DFT results

We ran r2SCAN on r2SCAN+rVV10 geometries on a surface Ru atom (bonded to H, 6 Al and 4 Ru; level with the adsorbate-free surface's top heavy atom; one of 2 alike) beside reacted HF (split into F (on Al and Ru) and H (on Ru)) on bare RuAl(110) (coverage 1.00 per nm²) (remark: other products may be lower) and found that its net Bader charge of the ruthenium atom in the ground state is -1.62 e and its atoms-in-molecules (AIM) charge on Ru with the core vacancy present and its charge counted is -1.49 e. When a surface Ru atom (bonded to 9 Ru, and to P of the adsorbate; 0.1 Å above the adsorbate-free surface's top heavy atom) beside intact adsorbed PH3 on adsorbate-free Ru (0001) facet (at a coverage of 0.99/nm²) is calculated with r2SCAN on r2SCAN+rVV10 geometries (remark: at best metastable, as a reacted form is lower), the net Bader charge of the ruthenium atom in the ground state is -0.11 e and the atoms-in-molecules (AIM) charge on Ru with the core vacancy present and its charge counted is -0.40 e.